Within r2SCAN, an In atom (neighbours O at 2.04, 2.16, 2.19, 2.23, 2.24 and 2.63 Å; nearest metal In at 3.22 Å; 2.28 Å from the defect) at interstitial H (charge +1; as a hydroxyl; nearest metals In at 2.3 Å, Zn at 2.4 Å, Zn at 2.4 Å, Ga at 2.7 Å and In at 2.8 Å) in a-InGaZnO4 obtained at a quenching rate of 3 K ps⁻¹ (remark: such values missed their lab check, which had only other elements; a learned potential made the glass; includes a lasting rearrangement of the glass) is found to have a nuclear quadrupole interaction constant C_Q(¹¹⁵In) of 253 MHz and an asymmetry ηQ of the quadrupole coupling tensor of 0.70.